compound & case & method & remark & ionization potential [eV] \\
\hline
InTe (indium(II) telluride) & free-standing 2D crystal, +0.5% in-plane biaxial strain & GGA-PBEsol & - & 5.46 \\
WMoSe4 & free-standing 2D crystal & HSE06@PBE & doubtful: the step to a band edge, which was taken from another method's bands, may not hold here & 5.34 \\
Sc2Sb2SeS3Te2 & sheet & DFT-LDA & doubtful & 6.34 \\
In4Te2SeS & free-standing 2D crystal & HSE06@PBE & doubtful & 5.69 \\